Computed values

| formula | space group | system | functional | remark | electron affinity [eV] |
|---|---|---|---|---|---|
| VSn2PtS8 | Cm | sheet, 1 layer | DFT-LDA | doubtful | 5.60 |
| WMo2S5Te | Cm | sheet, 2 layers | MGGAC | doubtful | 3.99 |
| InCrO3(10-11) surface | No. 148 | t_film = 8.6 Å | r²SCAN+rVV10 | - | 4.55 |
| Rb4OBr2(100) surface | No. 139 | t_film = 8.1 Å | HSE03 | - | 1.58 |
| ScInSe2 | R-3m | (11-20) surface, 7.7 Å film | r2SCAN meta-GGA | - | 3.53 |
| Y2ScInN4(100) surface | No. 25 | t_film = 11.9 Å | r²SCAN+D3(BJ) | - | 2.11 |
| HNiOCl(010) surface | No. 160 | t_film = 9.7 Å | GGA-PBEsol | - | 5.58 |
| Cd2Hg3S3Se2(010) surface | No. 44 | t_film = 8.5 Å | SOGGA | - | 4.60 |
| artroeite (H2PbAlO2F3) | - | (010)-oriented surface, t_film = 11.6 Å | GGA-PBEsol | - | 2.83 |
| Cs2SCl4Br2 | I4/mmm | (101) surface, 11.9 Å film | r²SCAN+D3(BJ)+SOC | - | 4.12 |
| β-plumbic oxide(110) surface | No. 136 | t_film = 7.1 Å | HSEsol | - | 7.48 |
| K3Sb2 | C2/c | (110) surface, 6.4 Å film | sX-LDA | doubtful: this k-mesh is coarse for a metal | 1.74 |